Calculated properties

the reaction CH3C(C)C(CC)CHCHCC* → CCCHCHCCC* + CH3CC* on Ru(0001)
functional: rev-vdW-DF2
remark: not checked against measurements
reaction energy (each species adsorbed separately): 0.01 eV

SiF4* dissociation to SiF3* + F* on Si/Mo(321) with 16.2 Si atoms/nm², 1.11 nm² cell
functional: optB88-vdW//rev-vdW-DF2
remark: not checked against measurements; the surface itself rearranges
reaction energy (each species adsorbed separately): -0.30 eV